Calculated properties

crystal & symmetry & method & remark & C11 [GPa] & C12 [GPa] & C13 [GPa] & C22 [GPa] & C23 [GPa] & C33 [GPa] \\
\hline
Au₂Ag₄Pd & Cmmm, no. 65 & r2SCAN meta-GGA & elastically unstable & 177 & 89.1 & 97.2 & 158 & 100 & 115 \\